Computed values

With PBE+D3(BJ), we obtain for ordered W0.75Mo0.25S2 (space group P-6m2, #187) (+2.4% strain along [0001], no Poisson relaxation) an average nearest-neighbor distance ⟨dNN⟩ of 2.407 Å, a min. W–1NN distance of 2.409 Å and a maximum distance from W to its first-shell neighbors of 2.409 Å.